Simulation summary

We ran rev-vdW-DF2 on AbA AbA WSSe bilayer, upper layer S-W-Se and lower layer Se-W-S (bottom to top) (in-plane lattice strained +4% along both axes, site letters run upward, cations lowercase and anions uppercase) (remark: not checked against measurements; sensitive to the choice of valence shells) and found that its total energy minus that of the AbA BcB stacking sequence is 85.86 meV per unit cell and its perpendicular distance between facing atomic planes of neighbouring layers is 3.628 Å.